Simulation summary

formula, symmetry, method, remark, result
film of HgF2(100) on AlSb(100), -, r2SCAN+rVV10, -, shortest distance across 1.70 Å
film of Sr2Ru3O10(100) on TiSi2(001) (Cmcm), -, r2SCAN+rVV10, -, work of separation 2.63 J/m²; shortest distance across 1.63 Å; contact potential -0.399 eV
Ti6N5, C2/m, r²SCAN, -, density 5.23 g/cm³; energy above competing phases -31 meV/atom; cohesive energy 6.59 eV/atom; states at Fermi level 0.45 per eV per atom
SrCuSF, "P4/nmm, tetragonal", r2SCAN+rVV10, -, shear modulus 39 GPa; Young's modulus 101 GPa
Hg0.4375Cd0.5625S0.8125Te0.1875/Hg0.375Mg0.625S0.4375Se0.5625 on InP(001), -, HSE06 with spin–orbit coupling, -, electron barrier from the first layer into the second 0.602 eV; hole barrier from the first layer into the second 0.513 eV; calculated first layer's gap 0.869 eV; calculated second layer's gap 1.98 eV
Ti8W7(310) surface, "P42/mnm, tetragonal", r²SCAN, -, surface energy 2.6 J/m²
1L MoSSe (Se side down)/Cu(110), -, r2SCAN+rVV10, -, unrelaxed work of separation 0.989 J/m²; spacing 2.31 Å; work function of the contact 4.46 eV; change of vacuum level on adding the sheet 0.599 eV
Ta2N(10-10)/rhombohedral Ga2O3(01-12) interface, -, r2SCAN+rVV10 with HSE06 band edges, this method failed a lab check: a barrier's change between two metals on one substrate, electron barrier 0.552 eV; hole barrier 4.08 eV